With r²SCAN, we obtain for fluorite CdF2 (Fm-3m) (at 12 GPa) a hole mass (harmonic mean over directions) of 2.869 m_e.

With r2SCAN+D4, we obtain for Ga2AlN3 (No. 44) a hole mass (harmonic mean over directions) of 0.496 m_e.